Simulation summary

With r2SCAN+rVV10//rev-vdW-DF2, we obtain for the reaction CCNC* → C2* + CN* on Al/Co-terminated CoAl(110) (remark: the same calculation in rev-vdW-DF2 missed its lab check; the slab's lower magnetic state isn't used) an activation barrier relative to the adsorbed reactant of 0.83 eV.

Calculations on the reaction Mo(cht)(CO)3 → C10H7MoO3* + H* (by C-H scission, on the surface's metal atoms; Mo(cht)(CO)3 = tricarbonyl(cycloheptatriene)molybdenum) at a full inhibitor layer of butylphosphonic acid (bound by BuPO3H2 → PC4H10O3* + ½ H2; 5.6 per nm²), less one molecule per cell, on bare (100) face of TiN (1.78 nm² cell) with optB88-vdW//r2SCAN+rVV10 (remark: not checked against measurements; from a constrained structure, not a true saddle; its electronic state is in doubt) yield an activation barrier from the adsorbed state of 4.48 eV.

With RPBE//r2SCAN+rVV10, we obtain for the reaction Al* + 3 F* + 3 Zn(C2H5)2(g) → Al vacancy + Al(C2H5)3(g) + 3 ZnF(C2H5)(g) at a top Al atom (originally bonded to 2 O and 2 F) on amorphous Al2O3 with 7.2 F per nm² (1.11 nm² cell) (remark: r2SCAN+rVV10 missed its lab check on which materials etch; one patch of a glass that a learned potential made; the surface is metastable, as it has a lower form) an overall reaction energy per atom removed of 3.90 eV.

With r2SCAN+rVV10, we obtain for a top Hf atom (originally bonded to 5 F and 1 O) carrying 3 I (the surface has 3 F fewer) on non-crystalline HfO2 with 6.7 F atoms per square nanometre (1.19 nm² cell) (remark: a state may be metastable; one patch of a glass that a learned potential made; the surface is metastable, as it has a lower form) a QTAIM charge of the Hf atom of 2.50 e, a total Bader charge of the ligands of -1.80 e, an outward movement of the Hf atom of 0.21 Å, a shortest Hf–surface bond length of 1.88 Å and a Nb(Hf–surface), remaining of 3.

Calculations on the N dopant at the O site of amorphous In-Ga-O with cation ratio In:Ga = 3:1 (at an O site originally bonded to Ga at 1.85 Å, In at 2.17 Å, In at 2.31 Å, In at 2.32 Å) with r2SCAN meta-GGA (remark: a learned potential made the glass; not checked against measurements, and a related check on crystals missed; the RPA puts such levels lower in energy; one site in one model; includes a lasting rearrangement of the glass) yield an E_CBM - E(+/−) of 0.52 eV.

Calculations on LuPtAs (P63/mmc) (r2SCAN structure) with r2SCAN+SOC yield a Fermi velocity averaged over the Fermi surface of 6.55 ×10⁵ m/s.

Calculations on Zr-doped BaTiO3 perovskite (4 Zr replacing Ti per 8 f.u.) (one quasi-random cell, stress-free, space group Cc, pseudocubic axes a ≤ b ≤ c, single domain at 0 K and fixed strain) with DFT (PBEsol) (remark: the same calculation in r2SCAN+rVV10 missed its lab check; the cell is polar, so this may be a frozen ferroelectric's response) yield a mean static relative permittivity of 85.1, a static k-value in the a direction of 76.9, a static permittivity εb of 89.2 and a static εr along c of 89.2.

With transition-state theory on ωB97M-V//r2SCAN+rVV10, we obtain for butylphosphonic acid adsorbed on methylated a-SiO2 (SiOCH model) with 2.8 Si-CH3 and 1.4 OH per nm² (1.45 nm² cell, gas at 10 Pa) (remark: not checked against measurements; one patch of a glass that a learned potential made; the slab may have a lower form) a log10 of the fractional coverage of physisorbed or chemisorbed intact molecules in equilibrium with the gas at 250 °C, not counting reactions of -3.6.